Calculated properties

At the DFT (PBEsol) level, In4AsPBi2 [I-4] ((001) in-plane biaxial strain of +1.5%) shows a strain energy of 2.497 meV atom⁻¹ and a direction-averaged in-plane stress σip (positive for tension) of 0.825 GPa.